Simulation summary

When BaHfKO6W in F-43m, cubic is calculated with r2SCAN+rVV10, the K_0 is 195 GPa.
We ran DFT-r2SCAN on LiBa2GaP2Se in I-4m2 and found that its K_0 is 51 GPa.
We ran r2SCAN+rVV10 on P4Pd3S2 in Pbca, orthorhombic and found that its K_0 is 83 GPa.
We ran DFT-r2SCAN on CsNi2P2 in I4/mmm, tetragonal and found that its K_0 is 47 GPa.